First-principles data

an As dangling bond (backed by one As, one Ga and one In) with added Cl near the interface of Al2O3 on As-terminated In0.5Ga0.5As(001), 0.9 Å into the In0.5Ga0.5As from interface 1, the upper As-terminated (001) face of In0.5Ga0.5As against Al2O3
functional: TASK
remark: one site in one model; shallow levels aren't counted; a lower structure may be missing; the passivant doesn't stay bonded at the defect; the defect moves or rebonds away from this site
q(EF = E_VBM), In0.5Ga0.5As: -1 e
thermodynamically stable charge state at EF = E_CBM in In0.5Ga0.5As: -2 e